{"formula": "corundum (Al₂O₃)", "case": "carbon incorporated on the aluminum sublattice adjacent to yttrium incorporated on the aluminum sublattice, charge 0, spin 1/2, about C1 symmetry, nucleus: O with 1 C at 1.39 Å and 3 Al at 1.99 to 2.20 Å, 1.39 Å from the atom with the most spin", "xc": "HSE", "spin-up minus spin-down p occupation in the atom's PAW sphere [electrons]": 0.042}
{"formula": "m-O₂Zr", "case": "nitrogen incorporated on the oxygen sublattice adjacent to tantalum incorporated on the zirconium sublattice, charge +1, spin 1/2, on the O site with 3 Zr at a mean 2.09 Å, about C1 symmetry, nucleus: O with 1 Ta at 2.20 Å and 3 Zr at 2.20 to 2.30 Å, 2.84 Å from the atom with the most spin", "xc": "HSE", "remark": "this charge is never the stable one", "spin-up minus spin-down p occupation in the atom's PAW sphere [electrons]": 0.018}
{"formula": "GaN", "case": "scandium incorporated on the gallium sublattice adjacent to a vacancy on the nitrogen sublattice, charge -1, spin 1, about Cs symmetry, nucleus: N with 4 Ga at 1.92 to 2.00 Å, 3.64 Å from the atom with the most spin, mean of 4 alike", "xc": "HSE", "remark": "the ground state is unsure", "spin-up minus spin-down p occupation in the atom's PAW sphere [electrons]": 0.042}
{"formula": "monoclinic Ga₂O₃", "case": "carbon incorporated on the oxygen sublattice adjacent to tin incorporated on the gallium sublattice, charge 0, spin 1/2, on the Ga site with 6 O at a mean 2.00 Å and the O site with 3 Ga at a mean 1.87 Å, about Cs symmetry, nucleus: O with 4 Ga at 1.89 to 2.09 Å, 2.98 Å from the atom with the most spin, mean of 2 alike", "xc": "HSE", "remark": "this charge is never the stable one", "spin-up minus spin-down p occupation in the atom's PAW sphere [electrons]": 0.005}